Simulation summary

P63/mmc C(0001) on P21/c XeF3(10-1); r²SCAN+rVV10 with HSE06 band edges (remark: this method failed a lab check: a barrier's change between two metals on one substrate); Φ_Bn: 0.306 eV; Φ_Bp: 3.93 eV
film of P6/mmm LaGa2(0001) on P63mc CdSe(10-10); r²SCAN+rVV10 with HSE06 band edges (remark: this method failed a lab check: a barrier's change between two metals on one substrate); Φ_Bn: -0.412 eV; Φ_Bp: 1.87 eV
Fm-3m Rh(100) on Pnma SrHfO3(010); r²SCAN+rVV10 with HSE06 band edges (remark: this method failed a lab check: a barrier's change between two metals on one substrate); Φ_Bn: 2.79 eV; Φ_Bp: 2.96 eV
film of R-3m PtTe(0001) on P-4m2 Ga2AsP(100) [zincblende (110)]; r²SCAN+rVV10 with HSE06 band edges (remark: this method failed a lab check: a barrier's change between two metals on one substrate); Φ_Bn: 1.24 eV; Φ_Bp: 0.516 eV
Hf2Si on Ge(111); r²SCAN with HSE06 band edges; Φ_Bn: 0.598 eV; Φ_Bp: 0.0542 eV
monolayer MoSi2N4/Cr(110); r²SCAN+rVV10 with HSE06 band edges (remark: this method failed a lab check: a barrier's change between two contacts, against spectra); Φ_Bn: 0.0131 eV; Φ_Bp: 2.36 eV
La(111) on Sr-ended SrHfO3(010) (orthorhombic perovskite structure); r²SCAN+rVV10 with HSE06 band edges; Φ_Bn: 1.12 eV
P63/mmc Ru(0001) on F-43m AlAs(111)A; r²SCAN+rVV10 with HSE06 band edges (remark: this method failed a lab check: a barrier's change between two metals on one substrate); Φ_Bn: 0.618 eV; Φ_Bp: 1.36 eV
film of Ni(111) on Sr2TiO4(001) (K2NiF4 structure); r²SCAN+rVV10 with HSE06 band edges; Φ_Bn: 0.863 eV
film of Cmcm SrSn(010) on P3121 GaPO4(10-10), fit 2; r²SCAN+rVV10 with HSE06 band edges (remark: this method failed a lab check: a barrier's change between two metals on one substrate); Φ_Bn: 1.32 eV; Φ_Bp: 5.40 eV
film of Pnma IrSi(010) on P63/m Ba4Ta2O9(10-10), fit 2; r²SCAN+rVV10 with HSE06 band edges (remark: this method failed a lab check: a barrier's change between two metals on one substrate); Φ_Bn: 2.69 eV; Φ_Bp: 2.91 eV
film of Cmcm CrB(111) on Pnma BaCu2S2(100), fit 2; r²SCAN+rVV10 with HSE06 band edges (remark: this method failed a lab check: a barrier's change between two metals on one substrate); Φ_Bn: 1.23 eV; Φ_Bp: 0.800 eV
Fm-3m Al(111) on Immm Na2PtO2(011); r²SCAN+rVV10 with HSE06 band edges (remark: this method failed a lab check: a barrier's change between two metals on one substrate); Φ_Bn: 1.96 eV; Φ_Bp: 1.23 eV
film of Pm-3m ZrIr3(110) on Pm-3m LaAlO3(110); r²SCAN+rVV10 with HSE06 band edges (remark: this method failed a lab check: a barrier's change between two metals on one substrate); Φ_Bn: 1.16 eV; Φ_Bp: 3.71 eV
Os–GaP(110) interface; r²SCAN with HSE06 band edges (remark: this method failed a lab check: a barrier's change between two contacts on one III–V crystal; this method failed a lab check: a barrier's change between two nitrides or other such compounds on Si or Ge); Φ_Bn: 0.945 eV; Φ_Bp: 1.29 eV
monolayer WSSe (S side down)/Mo(110); r²SCAN+rVV10 with HSE06 band edges (remark: this method failed a lab check: a barrier's change between two contacts, against spectra); Φ_Bn: 0.592 eV; Φ_Bp: 1.34 eV
film of Cu(111) on SiO2(0001) (quartz structure); r²SCAN+rVV10 with HSE06 band edges; Φ_Bn: 2.49 eV [experiment: Cu on SiO2 (amorphous): Schottky barrier for electrons = 3.75 eV (film, MOS capacitance-voltage)]
film of P63/mmc Pt2Si3(10-10) on F-43m InP(110); r²SCAN+rVV10 with HSE06 band edges (remark: this method failed a lab check: a barrier's change between two metals on one substrate); Φ_Bn: 0.387 eV; Φ_Bp: 0.995 eV
P6/mmm YSi2(10-11) on Cmc21 Zn2PN3(100); r²SCAN+rVV10 with HSE06 band edges (remark: this method failed a lab check: a barrier's change between two metals on one substrate); Φ_Bn: 1.64 eV; Φ_Bp: 2.57 eV
film of Pd(001) on ZnWO4(010) (wolframite structure); r²SCAN+rVV10 with HSE06 band edges; Φ_Bn: 1.13 eV
ScSi–GaSb(001) interface; r²SCAN with HSE06 band edges (remark: this method failed a lab check: a barrier's change between two contacts on one III–V crystal; this method failed a lab check: a barrier's change between two nitrides or other such compounds on Si or Ge); Φ_Bn: 0.175 eV; Φ_Bp: 0.363 eV
Fm-3m Pt(111) on P21 HfZrO4(10-2) [ferroelectric hafnia (210)]; r²SCAN+rVV10 with HSE06 band edges (remark: this method failed a lab check: a barrier's change between two metals on one substrate); Φ_Bn: 3.14 eV; Φ_Bp: 2.58 eV
monolayer GeS/TiN(100); r²SCAN+rVV10 with HSE06 band edges (remark: this method failed a lab check: a barrier's change between two contacts, against spectra); Φ_Bn: 0.323 eV; Φ_Bp: 2.08 eV
film of P42/mnm RuO2(100) on F-43m ScNiSb(110); r²SCAN+rVV10 with HSE06 band edges (remark: this method failed a lab check: a barrier's change between two metals on one substrate); Φ_Bn: 0.376 eV; Φ_Bp: -0.0153 eV
film of P63/mcm Ti5Si3(10-10) on P-3m1 Ba3MgNb2O9(11-20); r²SCAN+rVV10 with HSE06 band edges (remark: this method failed a lab check: a barrier's change between two metals on one substrate); Φ_Bn: 0.244 eV; Φ_Bp: 4.01 eV
film of I41/amd Sn(110) on C2/c Y2SiO5(11-1), fit 2; r²SCAN+rVV10 with HSE06 band edges (remark: this method failed a lab check: a barrier's change between two metals on one substrate); Φ_Bn: 2.81 eV; Φ_Bp: 3.75 eV
film of Im-3m Na(110) on P21/c HfO2(111); r²SCAN+rVV10 with HSE06 band edges (remark: this method failed a lab check: a barrier's change between two metals on one substrate); Φ_Bn: 0.755 eV; Φ_Bp: 4.91 eV
film of Cu(001) on YOF(0001) (rhombohedral oxyfluoride structure); r²SCAN+rVV10 with HSE06 band edges; Φ_Bn: 3.07 eV
Fm-3m Rh(111) on P42/mnm MgSb2O6(101); r²SCAN+rVV10 with HSE06 band edges (remark: this method failed a lab check: a barrier's change between two metals on one substrate); Φ_Bn: 0.549 eV; Φ_Bp: 2.72 eV
Co2Si–SiGe(001) interface; r²SCAN with HSE06 band edges; Φ_Bn: 0.631 eV; Φ_Bp: 0.403 eV
film of Pnma TiSi(110) on P21/c La2SiO5(10-1); r²SCAN+rVV10 with HSE06 band edges (remark: this method failed a lab check: a barrier's change between two metals on one substrate); Φ_Bn: 2.21 eV; Φ_Bp: 4.03 eV
Sb–CdTe(001) interface; r²SCAN with HSE06 band edges (remark: this method failed a lab check: a barrier's change between two contacts on one III–V crystal; this method failed a lab check: a barrier's change between two nitrides or other such compounds on Si or Ge); Φ_Bn: 0.908 eV; Φ_Bp: 0.335 eV [experiment: Sb on CdTe: Schottky barrier for electrons = 0.76 eV (300 K, n-type, highest reported value), Schottky barrier for holes = 0.97 eV]